Calculated properties

Crystal, Space group, System, Theory, Remark, Result, experiment
CsRbAu2I2F4, Cm, -, DFT-PBEsol, -, shear modulus (Hill average) 2.48 GPa; Young's modulus (Hill average) 6.63 GPa; Poisson's ratio (Hill average) 0.336; longitudinal speed of sound in a polycrystal 1.382 km/s; transverse speed of sound in a polycrystal 0.687 km/s; elastic Debye temperature 74.06 K, -
ordered Mg₀.₅Zn₀.₅KF₃, Fm3̄m, -, GAM, -, shear modulus (Hill average) 37.79 GPa; Young's modulus (Hill average) 96.00 GPa; elastic constant C11 118.4 GPa; elastic constant C12 45.24 GPa; elastic constant C44 38.61 GPa, -
Ga1 Ni4 Zr1, F4̄3m, -, PET-OMat-S (machine-learned potential), -, shear modulus (Hill average) 61.13 GPa; Young's modulus (Hill average) 162.9 GPa; elastic constant C11 217.7 GPa; elastic constant C12 133.7 GPa; elastic constant C44 78.63 GPa; Poisson's ratio (Hill average) 0.332, -
Bi1 Cl6 Mg1 Rb1, P312, -, PET-OMAD-S (machine-learned potential), -, shear modulus (Hill average) 5.77 GPa; Young's modulus (Hill average) 15.33 GPa; elastic constant C11 30.54 GPa; elastic constant C12 17.27 GPa; elastic constant C13 10.46 GPa; elastic constant C33 13.42 GPa, -
TaTiSi, I4/mmm, -, PET-OMat-S (machine-learned potential), -, shear modulus (Hill average) 89.78 GPa; Young's modulus (Hill average) 228.6 GPa; elastic constant C11 242.3 GPa; elastic constant C12 144.9 GPa; elastic constant C13 102.9 GPa; elastic constant C33 329.2 GPa, -
fcc lanthanum metal, -, -, PET-OMAD-S (machine-learned potential), -, shear modulus (Hill average) 1.61 GPa; Young's modulus (Hill average) 4.74 GPa; elastic constant C11 30.50 GPa; elastic constant C12 26.46 GPa; elastic constant C44 1.39 GPa; Poisson's ratio (Hill average) 0.472, "C11 = 34.5 GPa (fcc, single crystal, 298 K, metastable fcc phase), C12 = 20.4 GPa (fcc, single crystal, 298 K, metastable fcc phase), C44 = 18 GPa (fcc, single crystal, 298 K, metastable fcc phase), Poisson's ratio = 0.28 (fcc, polycrystal, derived from measured elastic moduli); La (P63/mmc): Young's modulus = 39 GPa (polycrystal, 298 K, as-cast ingot with voids and Si impurity, tensile test); La (dhcp, P63/mmc): shear modulus = 14.9 GPa"
SrZrSeO6, P312, -, MACE-MPA-0 (machine-learned potential), -, shear modulus (Hill average) 37.64 GPa; Young's modulus (Hill average) 98.47 GPa; elastic constant C11 175.8 GPa; elastic constant C12 89.27 GPa; elastic constant C13 43.92 GPa; elastic constant C33 107.1 GPa, -
Al4 Cu2 Rh1, R3̄m, -, SevenNet-l3i5 (machine-learned potential), -, shear modulus (Hill average) 26.27 GPa; Young's modulus (Hill average) 73.27 GPa; elastic constant C11 164.5 GPa; elastic constant C12 109.1 GPa; elastic constant C13 72.82 GPa; elastic constant C33 205.3 GPa, -
As2 B5 P3, R3m, -, GFN1-xTB (tight binding), -, shear modulus (Hill average) 132.7 GPa; Young's modulus (Hill average) 312.3 GPa; elastic constant C11 353.4 GPa; elastic constant C12 73.37 GPa; elastic constant C13 56.42 GPa; elastic constant C33 368.5 GPa, -
ordered AgTlS₁.₅Se₀.₅, C2, -, DFT-PBEsol, -, shear modulus (Hill average) 14.01 GPa; Young's modulus (Hill average) 38.74 GPa; Poisson's ratio (Hill average) 0.382; longitudinal speed of sound in a polycrystal 3.376 km/s; transverse speed of sound in a polycrystal 1.473 km/s; elastic Debye temperature 167.8 K, -
Hf1 In2 Zn1, P4/mmm, -, PET-OMAD-S (machine-learned potential), -, shear modulus (Hill average) 46.10 GPa; Young's modulus (Hill average) 118.2 GPa; elastic constant C11 136.7 GPa; elastic constant C12 65.37 GPa; elastic constant C13 66.83 GPa; elastic constant C33 140.9 GPa, -
ordered YHf₀.₇₅Zr₀.₂₅P, C2/m, -, PET-OMat-S (machine-learned potential), -, shear modulus (Hill average) 58.28 GPa; Young's modulus (Hill average) 146.9 GPa; Poisson's ratio (Hill average) 0.261; longitudinal speed of sound in a polycrystal 4.932 km/s; transverse speed of sound in a polycrystal 2.806 km/s; elastic Debye temperature 338.3 K, -
ScZn3AlO6, R3m, -, rigid-ion Morse (force field), -, shear modulus (Hill average) 58.31 GPa; Young's modulus (Hill average) 158.0 GPa; elastic constant C11 261.9 GPa; elastic constant C12 154.8 GPa; elastic constant C13 127.4 GPa; elastic constant C33 288.6 GPa, -
Li2 S2 Sc1 Se2 Tl1, P1, -, PET-OMat-S (machine-learned potential), -, shear modulus (Hill average) 10.12 GPa; Young's modulus (Hill average) 27.37 GPa; highest zone-centre vibration of the computed cell 336.4 cm⁻¹; energy of mixing from LiTlSSe and LiScSSe in the Cc structure 8.152 meV/atom; Poisson's ratio (Hill average) 0.352; longitudinal speed of sound in a polycrystal 3.360 km/s, -
Hf4NbWAl6, C2/m, -, PET-OMat-S (machine-learned potential), -, shear modulus (Hill average) 43.51 GPa; Young's modulus (Hill average) 116.6 GPa; Poisson's ratio (Hill average) 0.340; longitudinal speed of sound in a polycrystal 4.494 km/s; transverse speed of sound in a polycrystal 2.211 km/s; elastic Debye temperature 282.5 K, -
Ni1 Rh3, P6̄m2, -, PET-OMat-S (machine-learned potential), not the ground state, shear modulus (Hill average) 86.07 GPa; Young's modulus (Hill average) 228.8 GPa; elastic constant C11 374.7 GPa; elastic constant C12 154.2 GPa; elastic constant C13 146.4 GPa; elastic constant C33 363.5 GPa, -
Ag5 Au1 O4, C2/m, -, SevenNet-l3i5 (machine-learned potential), doubtful: it relaxed to a cell whose proportions differ from the given one's by over 8%, shear modulus (Hill average) 5.30 GPa; Young's modulus (Hill average) 15.14 GPa; highest zone-centre vibration of the computed cell 510.2 cm⁻¹; energy of mixing from Au3O2 and Ag3O2 in the R-3m structure -8.329 meV/atom; Poisson's ratio (Hill average) 0.427; longitudinal speed of sound in a polycrystal 2.388 km/s, -
Pt1 W1, Amm2, -, MACE-MPA-0 (machine-learned potential), -, shear modulus (Hill average) 108.9 GPa; Young's modulus (Hill average) 291.8 GPa; Poisson's ratio (Hill average) 0.340; longitudinal speed of sound in a polycrystal 4.707 km/s; transverse speed of sound in a polycrystal 2.317 km/s; elastic Debye temperature 310.6 K, -
TaW6, R-3m, -, MACE-MPA-0 (machine-learned potential), -, shear modulus (Hill average) 140.5 GPa; Young's modulus (Hill average) 372.6 GPa; elastic constant C11 537.5 GPa; elastic constant C12 258.8 GPa; elastic constant C13 273.3 GPa; elastic constant C33 519.8 GPa, -
Br4 Cl2 Cs1 In1 Zn1, C2, -, DFT-PBEsol, -, shear modulus (Hill average) 6.01 GPa; Young's modulus (Hill average) 16.02 GPa; highest zone-centre vibration of the computed cell 240.2 cm⁻¹; energy of mixing from CsZnInCl6 and CsZnInBr6 in the P312 structure 0.058 meV/atom; Poisson's ratio (Hill average) 0.334; longitudinal speed of sound in a polycrystal 2.522 km/s, -
Mn3 Ni1, Pm3̄m, -, PET-OMAD-S (machine-learned potential), -, shear modulus (Hill average) 163.4 GPa; Young's modulus (Hill average) 411.1 GPa; elastic constant C11 432.9 GPa; elastic constant C12 208.4 GPa; elastic constant C44 210.1 GPa; Poisson's ratio (Hill average) 0.258, -
ordered Ga₀.₂₅In₀.₇₅Sb₀.₇₅As₀.₂₅, Pmm2, -, PET-MAD-S 1.6 (machine-learned potential), -, shear modulus (Hill average) 23.62 GPa; Young's modulus (Hill average) 60.52 GPa; Poisson's ratio (Hill average) 0.281; Vickers hardness (empirical estimate) 3.567 GPa; longitudinal speed of sound in a polycrystal 3.720 km/s; transverse speed of sound in a polycrystal 2.053 km/s, -
Ca1 Ni2 P4, I4/mmm, -, SevenNet-0 (machine-learned potential), -, shear modulus (Hill average) 16.48 GPa; Young's modulus (Hill average) 47.04 GPa; elastic constant C11 142.0 GPa; elastic constant C12 103.8 GPa; elastic constant C13 88.21 GPa; elastic constant C33 132.9 GPa, -
Pb3Sn2SeTe4, R3m, -, PET-OMAD-S (machine-learned potential), -, shear modulus (Hill average) 20.98 GPa; Young's modulus (Hill average) 53.94 GPa; elastic constant C11 69.92 GPa; elastic constant C12 19.85 GPa; elastic constant C13 36.03 GPa; elastic constant C33 53.87 GPa, -
Ga2 O1 Sc6, Fm3̄m, -, DFT-PBEsol, -, shear modulus (Hill average) 48.48 GPa; Young's modulus (Hill average) 122.7 GPa; elastic constant C11 138.7 GPa; elastic constant C12 61.35 GPa; elastic constant C44 56.41 GPa; Poisson's ratio (Hill average) 0.265, -
Bi1 Cs1 F6 Na2, R3, -, DFT-PBEsol, -, shear modulus (Hill average) 12.23 GPa; Young's modulus (Hill average) 32.03 GPa; elastic constant C11 50.51 GPa; elastic constant C12 25.23 GPa; elastic constant C13 17.89 GPa, -
YTiB4, Pmma, 2 + 2 superlattice, PET-OMat-S (machine-learned potential), -, shear modulus (Hill average) 173.3 GPa; Young's modulus (Hill average) 395.4 GPa; Poisson's ratio (Hill average) 0.141; longitudinal speed of sound in a polycrystal 9.270 km/s; transverse speed of sound in a polycrystal 5.994 km/s; elastic Debye temperature 899.2 K, -
Br2 Cl4 In1 Tl1, P1, -, rVV10, -, shear modulus (Hill average) 7.24 GPa; Young's modulus (Hill average) 18.71 GPa; highest zone-centre vibration of the computed cell 242.2 cm⁻¹; energy of mixing from TlCl2Br and InCl2Br in the Cm structure 0.207 meV/atom; Poisson's ratio (Hill average) 0.293, -
Cd1 Hf1 N2, R3̄m, -, DFT-PBEsol, -, shear modulus (Hill average) 69.02 GPa; Young's modulus (Hill average) 185.3 GPa; elastic constant C11 403.7 GPa; elastic constant C12 119.7 GPa; elastic constant C13 110.2 GPa, -
Nb3Mo3IrAl, R3, -, MACE-MPA-0 (machine-learned potential), -, shear modulus (Hill average) 73.93 GPa; Young's modulus (Hill average) 195.6 GPa; elastic constant C11 283.3 GPa; elastic constant C12 138.5 GPa; elastic constant C13 141.1 GPa; elastic constant C33 249.2 GPa, -
Co4 Fe1 Pd1, P3m1, -, EAM (force field), -, shear modulus (Hill average) 52.81 GPa; Young's modulus (Hill average) 143.4 GPa; elastic constant C11 237.7 GPa; elastic constant C12 153.7 GPa; elastic constant C13 111.2 GPa; elastic constant C33 287.7 GPa, -
O8 Pb1 Si3, P2/m, -, DFT-r2SCAN, -, shear modulus (Hill average) 143.6 GPa; Young's modulus (Hill average) 361.7 GPa; Poisson's ratio (Hill average) 0.260; longitudinal speed of sound in a polycrystal 8.365 km/s; transverse speed of sound in a polycrystal 4.766 km/s, -